Calculated properties

Within r2SCAN+rVV10//rev-vdW-DF2, the sublimation 1/2 Zn2(C10H24N3O)2(Me)2(s) → ZnC11H27N3O(g) (C10H24N3O has SMILES CN(C)CC([O-])(CN(C)C)CN(C)C) (molecular crystal, SG P21/c, 2 f.u./primitive cell) (remark: the same calculation in rev-vdW-DF2 missed its lab check on differences between like compounds) is found to have an energy of sublimation in the static-lattice approximation of 170.6 kJ mol⁻¹ and an enthalpy of sublimation at 298 K of 165.2 kJ mol⁻¹.
The etch step (*O)3SiH + HCl(g) → (*O)3SiCl + H2(g) (HCl replacing H) on hydroxylated α-cristobalite SiO2(101) (4.9 OH/nm², single silanols) (1.63 nm² surface cell) was studied in transition-state theory on HSE06-D3(BJ)//r2SCAN+rVV10 (remark: r2SCAN+rVV10 missed its lab check on barriers), where its base-10 logarithm of the reaction rate in s⁻¹ per unoccupied site, starting from the gaseous reactant at 1 Torr and 25 °C equals -19.9, its base-10 logarithm of the reaction rate in s⁻¹ per unoccupied site, starting from the gaseous reactant at 1 Torr and 250 °C equals -10.3, its base-10 logarithm of the reaction rate in s⁻¹ per unoccupied site, starting from the gaseous reactant at 1 Torr and 600 °C equals -5.0, its log10 of the elementary-step rate constant in s⁻¹ from the adsorbed state at T = 25 °C equals -17.8, its log10 of the elementary-step rate constant in s⁻¹ from the adsorbed state at T = 250 °C equals -4.9 and its log10 of the elementary-step rate constant in s⁻¹ from the adsorbed state at T = 600 °C equals 2.0.